Calculated properties

Calculations on Ga2SeTe2 (Cc, no. 9) (-1.5% biaxial strain parallel to (010), zero out-of-plane strain) with DFT (r2SCAN) yield a strain-induced change in total energy of 2.993 meV per atom and a mean in-plane normal stress in the tension-positive convention of -1.097 GPa.
Calculations on ordered Cd0.5Zn0.5S0.75Te0.25 (R3m, no. 160) (-3% biaxial strain parallel to (0001), zero out-of-plane strain) with SG4 yield a strain-induced change in total energy of 19.43 meV per atom and a mean in-plane normal stress in the tension-positive convention of -4.375 GPa.
With PET-OMAD-S+D3(BJ) (machine-learned potential), we obtain for ordered Al0.5Ga0.5N (R3m, no. 160) (ε_biax = -1.6% in the (0001) plane) a strain-induced change in total energy of 8.016 meV per atom and a mean in-plane normal stress in the tension-positive convention of -7.659 GPa.
Calculations on stannite Cu2CdGeTe4 (+0.8% [001] uniaxial strain) with DFT (r2SCAN) yield a strain-induced change in total energy of 0.217 meV per atom and a uniaxial tensile stress (negative in compression) of 0.306 GPa.